DD-PBE0 on HSE06 geometries gives Ni on Si's site in Si2N2O in Cmc21 (charge 0, spin 2, about C1 symmetry, nucleus: Ni with 1 O at 1.77 Å and 3 N at 1.84 to 1.90 Å, part of the defect and with the most spin) (remark: not checked against measurements) a ⁶¹Ni quadrupole coupling constant of -21.5 MHz. LAK on r2SCAN geometries predicts that an O atom (neighbours In at 2.00 Å (which has 4 O), In at 2.13 Å (6 O), In at 2.14 Å (6 O); 2.74 Å from the defect) at an O vacancy (charge +2; the missing O was bonded to 4 In; nearest metals In at 2.3 Å, In at 2.5 Å, In at 2.5 Å, In at 2.7 Å and In at 3.7 Å) in amorphous form of In2O3 (remark: such values missed their lab check; a learned potential made the glass) has a ¹⁷O C_Q of 5.33 MHz and a η_Q of 0.35. r2SCAN on r2SCAN+rVV10 geometries gives a C atom (in C5H7O2; bonded to 3 H and C; one of 2 alike) of reacted acetylacetone (enol) (split into C5H7O2 (on Al) and H (on O)) on hydroxylated α-Al2O3(1-102) surface with 4.1 terminal and 4.1 bridging OH groups per nm² (adsorption density 0.82 nm⁻²) (remark: other products may be lower) an atoms-in-molecules (AIM) charge on C in the ground state of -0.05 e, a QTAIM charge of C in the presence of the core hole, including the hole's charge of -1.10 e, a Bader electrons gained by the adsorbate upon core-hole creation (overestimates the charge transfer) of 0.11 and a max–min spread in initial-state C 1s chemical shifts among like atoms of 0.19 eV. detailed balance with unit sticking on RPBE//rev-vdW-DF2 gives adsorbed SiH3OCH(CH3)2 on Si–Ti-terminated C54-TiSi2(131) (lattice constants ordered a < b < c) (remark: the same calculation in rev-vdW-DF2 missed its lab check on binding energies; some starts fell apart, so it may be short-lived) a log10 of the desorption rate constant in s⁻¹ at 200 °C of 11.0, a log10 of the desorption rate constant in s⁻¹ at 300 °C of 12.2 and a log10 of the desorption rate constant in s⁻¹ at 400 °C of 13.1. r2SCAN meta-GGA gives an additional Sc atom in F-doped silica glass (SiOF) with 7% F (charge q = +3, E_F − E_VBM = E_g/2, mean of the per-cell minimum-energy sites) (remark: not checked against measurements; the glass is a bond-switching model) a solution energy with respect to elemental bulk Sc of 2.08 eV and an insertion energy relative to an isolated Sc atom of -1.93 eV. rev-vdW-DF2 gives the band of the Mo-Cl stretch of Cl bonded to Mo (mixed with the skeletal bend at Mo bonded to Cl and three O; one mode per cell) at the reacting site after the step O-H* + MoO2Cl2 → O-MoO2Cl* + HCl on OH/H-terminated GaAs(110) (one OH on each surface Ga, one H on each surface As) (1.4 nm² surface cell) (remark: the product may have lower forms) a harmonic vibrational frequency of 432 cm-1. LAK ΔSCF on r2SCAN geometries predicts that an O atom (neighbours Ga at 1.81 Å (which has 4 O), In at 2.11 Å (5 O), In at 2.16 Å (6 O)) in amorphous In-Ga-Zn-O (In:Ga:Zn = 3:2:1) (pristine, quenched model 3) (remark: not checked against measurements; a learned potential made the glass) has an O 1s core-level binding energy shift relative to the O average in the defect-free film of -0.05 eV. HSE06 on r2SCAN geometries gives BP (F-43m) with Ge on 3.12% of the P sites (1.3×10²¹ cm⁻³) (periodic array of neutral dopants, at the undoped r2SCAN lattice, no spin-orbit coupling) (remark: this method missed its lab check) a theoretical E_g(doped) − E_g(undoped), taken between host-like band edges of -0.161 eV.